| formula | space group | method | result |
|---|---|---|---|
| BaNbF₆ | R3̄m | r²SCAN | mean local plus induced spin moment per Nb atom 1 Bohr magnetons |
| Mg6PtSn2 | Immm | r²SCAN | wavelength of the reflectance dip 570 nm; reflectance R(λ_dip) 37 % |
| LiGaCl₃ | Pnma | HSE06 | computed bandgap 5.07 eV |
| HfTi₂Pt₉ | P4/mmm | r²SCAN | density of electronic states at ε_F 0.15 per eV per atom |
| YSc₂AgN | P4/mmm | r²SCAN | optical dielectric constant (real part, 633 nm) 5.1; Im(ε) at 633 nm 13 |
| Y₃ZnTe | C2/m | r²SCAN+rVV10 | volume dependence of the magnetic moment, ∂ln m/∂ln V 1.06; hydrostatic bulk modulus 60.6 GPa |
| SrMnGa₃ | I4̄m2 | r²SCAN | principal component of the electric field gradient at the strontium site 1.85 ×10²¹ V/m²; EFG asymmetry (Sr) 0.00; abs(C_Q) for Sr 13.7 MHz; highest ν_NQR(Sr) 2.28 MHz; principal component of the electric field gradient at the manganese site -3.09 ×10²¹ V/m²; EFG asymmetry (Mn) 0.00 |
| Ba₂Pt₆SiP | R3̄m | r²SCAN | number of 3p electrons per phosphorus atom in filled states 3.8; occupied P 3p band center relative to the Fermi level -5.36 eV |
| Zr₆TiAs₂ | P6̄2m | r²SCAN | compression modulus 114 GPa |
| Mg₂MnN₂ | C2/m | r²SCAN | ΔH_f -0.75 eV per atom |
| ScZrRuAg | P4mm | r²SCAN | principal component of the electric field gradient at the scandium site -0.08 ×10²¹ V/m²; EFG asymmetry (Sc) 0.00; abs(C_Q) for Sc 0.445 MHz; highest ν_NQR(Sc) 0.095 MHz; principal component of the electric field gradient at the zirconium site 1.23 ×10²¹ V/m²; EFG asymmetry (Zr) 0.00 |
| SrRh₂Sn | P6₃/mmc | r²SCAN | optical dielectric constant (real part, 633 nm) -3.3; Im(ε) at 633 nm 11 |
| IrB | Cmcm | r²SCAN | computed bandgap 0.00 eV |
| NbAu₂Zn | P4/mmm | r²SCAN | total DOS at the Fermi energy calculated with SOC 0.65 per eV per atom |
| BaSO₄ | P2₁/c | r²SCAN with spin–orbit coupling | energy separation of the spin-split valence bands 0.00 meV; coefficient α of the SOC-induced valence-band spin splitting 0.00 eV Å; conduction-band spin splitting 0.00 meV; conduction-band spin-splitting coefficient α 0.00 eV Å |
| Ni₄Rh₃Zn | I4/mmm | r²SCAN | magnetic polarization J 0.66 T; degree of spin polarisation at the Fermi energy -67 % |